With rev-vdW-DF2, we obtain for the H2 adsorbate on the RhAl(110) slab with mixed Al–Rh termination and a pre-existing Al adlayer of 15.8 atoms/nm² (slab cell with a surface area of 1.01 nm²) a net QTAIM charge on the adsorbate of -0.02 e, a work function change upon adsorption, ΔΦ of 0.01 eV and a maximum harmonic vibrational wavenumber of the adsorbate of 4260 1/cm.